SrLaAu₄Sn₄ (No. 99); LDA+U+SOC; calculated band gap 0.00 eV